Calculated properties

aqueous-phase [Sn(C2H3O2)2(OH)2(H2O)2], octahedral, singlet, ligand bound by 2 carboxyl O; ligand, in any protonation state: acetate / ωB97M-V/SMD//B3LYP-D4 with no outer waters / Sn partial atomic charge (IAO) 1.97 e / mean intrinsic atomic orbital charge per acetate ligand -0.54 e / mean q_IAO per H₂O ligand 0.11 e / mean q_IAO per OH ligand -0.55 e / most positive IAO partial charge among the hydrogen atoms 0.439 e
[Sn(C3H2O4)(OH)3(H2O)]− in water, distorted octahedral, singlet, ligand bound by 2 carboxyl O; ligand, in any protonation state: malonate / ωB97M-V/SMD//B3LYP-D4 with no outer waters / Sn partial atomic charge (IAO) 1.95 e / q_IAO(mal) -1.39 e / mean q_IAO per OH ligand -0.58 e / aqua ligand charge (IAO) 0.17 e / most positive IAO partial charge among the hydrogen atoms 0.438 e